DFT results

paralstonite barium calcium carbonate, point defect O_i by HSE06 hybrid DFT → (+1/0) level relative to the valence band maximum 0.27 eV, (+1/0) level's depth below the conduction band minimum 5.83 eV, (0/-1) level relative to the valence band maximum 2.67 eV, (0/-1) level's depth below the conduction band minimum 3.43 eV, (-1/-2) level relative to the valence band maximum 3.40 eV, (-1/-2) level's depth below the conduction band minimum 2.70 eV
BiCuOSe (P4/nmm), (101) surface, ending in Se over CuO by r2SCAN meta-GGA → outward shift δz of outer Se atoms with respect to mid-slab 0.00 Å
Ca2IrZn (R3m) by r2SCAN+rVV10 → ΔEf -0.3 eV atom⁻¹
SrLaCuSe3 (Cmcm), (001) surface, ending in half a plane of SrCuSe over Se by r2SCAN+rVV10 → γ_surf 0.7 J m⁻²
alpha-lead(II) oxide, point defect C_O by r2SCAN+rVV10 with HSE06 band edges (remark: further charges may be stable) → number of unpaired electrons in the +4 charge state 0.00, number of unpaired electrons in the +3 charge state 1, number of unpaired electrons in the -1 charge state 1, number of unpaired electrons in the -2 charge state 0.00
VPt (P4/mmm), (100) surface, outermost layer a half-occupied layer of Pt, subsurface V by r2SCAN meta-GGA → WF 4.4 eV
MgZnSe2 (I-42d), point defect Li_Zn by r2SCAN+rVV10 with HSE06 band edges (remark: further charges may be stable) → (0/-1) level relative to the valence band maximum 0.61 eV, (0/-1) level's depth below the conduction band minimum 2.45 eV
BaV8O16 (P-1), (010) surface, outermost layer a half-occupied layer of O, subsurface Ba by r2SCAN meta-GGA → WF 3.7 eV
TlIn2TaCl8 (P-1) by r2SCAN+rVV10 → ΔEf -1.3 eV atom⁻¹
Sr2ZnP2 (Cmc21), P on Zn's site by HSE06 hybrid DFT (remark: further charges may be stable) → (+3/+1) level relative to the valence band maximum 0.13 eV, (+3/+1) level's depth below the conduction band minimum 1.42 eV, (+1/-1) level relative to the valence band maximum 0.65 eV, (+1/-1) level's depth below the conduction band minimum 0.89 eV, (-1/-3) level relative to the valence band maximum 1.43 eV, (-1/-3) level's depth below the conduction band minimum 0.12 eV
Na3GaB4O9 (P21/m), (100) surface, ending in Na over 2 O, from the bulk band edges by r2SCAN meta-GGA → E_vac − E_VBM 5.7 eV
alpha-alumina, Mg_Al–Ga_Al pair by HSE06 hybrid DFT (remark: some electrons of Ga_Al–Mg_Al(-3) may be the host's own) → total magnetization for charge state q = -3 0 Bohr magnetons